DFT results

According to HSE06, the point defect Be_{In} in cubic indium monoarsenide in F-43m (each chemical potential set to the energy per atom of the pure element) (remark: not checked against measurements) has a formation energy with the Fermi level at midgap of 0.89 eV, a favoured charge state with the Fermi energy at the middle of the band gap of -1 e and a formation energy in the -1 charge state with the Fermi level at the valence band maximum of 1.10 eV.

According to r2SCAN with HSE06 band edges, the point defect As_{Zn} in rhombohedral IGZO in R3m (each chemical potential set to the energy per atom of the pure element) (remark: an unsure finite-size correction; not checked against measurements) has a formation energy with the Fermi level at midgap of -0.40 eV and a favoured charge state with the Fermi energy at the middle of the band gap of 3 e.